Computed values

With LDA, we obtain for fcc argon (Fm-3m, no. 225) (P = 2 GPa) (remark: doubtful) a hole mass (harmonic mean over directions) of 1.458 m_e.